Computed values

- Mn3CrCu4O8 (space group #166): r²SCAN max. atomic spin moment ms 3.960 Bohr magnetons
- theta-aluminium oxide, [001] axis strained uniaxially by -1.2%: GGA-PBEsol ΔE vs. the undeformed cell 1.304 meV atom⁻¹, uniaxial stress σ (positive in tension) -3.480 GPa
- CaCu5-type LaNi5 (space group P6/mmm), +1.6% biaxial strain in the (0001) plane, other dimensions held: GGA-PBE magnetic moment 0.23 μ_B/atom
- Ga3In2N5 (space group #160), (0001) in-plane biaxial strain of +1%: SevenNet-l3i5+D3(BJ) (machine-learned potential) average volume per atom 13.4 Å^3/atom
- Ge4SSe2Te (space group #6): GGA-PBEsol (remark: doubtful: it includes the strain energy of another functional's geometry) enthalpy of formation -0.20 eV/atom
- rock-salt strontium monotelluride, (001) in-plane biaxial strain of +0.8%: MACE-MPA-0 (machine-learned potential) average volume per atom 38.4 Å^3/atom
- W3MoO12 (space group Cm): r²SCAN (remark: doubtful) hole conductivity effective mass (directional harmonic mean) 1.688 m0
- GeSi3O8 (space group #12), (001) in-plane biaxial strain of -0.5%: GGA-PBEsol distance from O to its farthest first-shell neighbor 1.901 Å, strain perpendicular to the (001) plane 0.506 %
- Pb4SSe3 (space group #25): vdW-DF2 average volume per atom 32.9 Å^3/atom
- Ga3P2As (space group #156): WC average volume per atom 21.3 Å^3/atom
- Sn3GeO8 (space group #71), +2.25% shear, axes [010] and [100]: GGA-PBE ΔE vs. the undeformed cell 1.940 meV atom⁻¹, shear component of the stress tensor 2.338 GPa
- L12 Fe3Pt (space group Pm-3m): GGA-PBE a-axis length 3.732 Å, ρ 11.58 g/cm3, nearest-neighbor distance averaged over all atoms 2.639 Å, minimum distance from Fe to its nearest neighbors 2.639 Å, distance from Fe to its farthest first-shell neighbor 2.639 Å [expt.: a = 3.73 Å (L1_2, ordered, below 850 C)]
- tetragonal SiS2 (space group I-42d): LDA theoretical electronic band gap 2.66 eV
- gallium(III) arsenide (space group #194): rVV10 average band velocity magnitude at EF 3.880 10⁵ m/s
- SiGe (space group #51), (010) in-plane biaxial strain of +3%: GFN1-xTB (tight binding) average volume per atom 24.1 Å^3/atom
- ZnPdTi2 (space group #123): AM05 average volume per atom 15.1 Å^3/atom